DFT results

Calculations on a water molecule taken up intact or as two OH groups by amorphous InGaZnO₄ formed by cooling at 3 kelvin per picosecond (at a site beside a void where it rests at charge 0 as a whole molecule, with O bonded to Zn at 2.08 Å) with DD-PBE0 (remark: a learned potential made the glass; not checked against measurements, and a related check on crystals missed; one site in one model) yield a reaction energy for dissociation of the molecule into two hydroxyls of 0.28 eV.